DFT results

r2SCAN meta-GGA run on La3Re3O11 (lanthanum rhenium oxide) (space group Pn-3, no. 201), along: 1 0 0 finished: ideal strength in ⟨100⟩ tension = 19.5 GPa, elongation at peak tensile stress = 15 %